{"compound": "monoclinic Sn3MoVTe10", "space_group": "Cm", "method": "BLYP", "remark": "doubtful: it includes the strain energy of another functional's geometry", "ΔE_mix vs. C2/m V2Sn3Te10 and C2/m Mo2Sn3Te10 [meV/atom]": -2.671}